{"compound": "amorphous Al₂O₃ on the (2̄01) surface of β-Ga₂O₃", "system": "Ga atom (bonded to 3 O at 1.93 to 2.13 Å; 1.5 Å from the defect's centre; 3.8 Å into the β-Ga2O3 from the interface) at an O vacancy (charge 0; 3.1 Å into the β-Ga2O3 from the interface) in a stack", "method": "r²SCAN ΔSCF on HSE06 geometries", "remark": "atoms' shifts narrowly missed their lab check; one small model of the interface; the glass has partly ordered", "change in the same atom's Ga 2p binding energy on introducing the defect [eV]": -0.94}
{"compound": "amorphous Hf0.5Zr0.5O2 on amorphous SiO2", "system": "O atom (bonded to 1 Si at 1.64 Å and 2 Hf at 2.15 to 2.27 Å; 2.6 Å from the defect's centre; 0.2 Å into the amorphous SiO2 from the interface) at interstitial H (charge -1; 0.5 Å into the amorphous SiO2 from the interface) in a stack", "method": "PBEsol ΔSCF on HSE06 geometries", "remark": "atoms' shifts narrowly missed their lab check; one small model of the interface; includes a wider rearrangement of the stack", "change in the same atom's O 1s binding energy on introducing the defect [eV]": 0.60, "initial-state component of the O 1s CLS vs. the same atom in the defect-free cell [eV]": 0.65, "core-hole screening contribution to the O 1s shift with respect to the same atom in the absence of the defect [eV]": -0.05}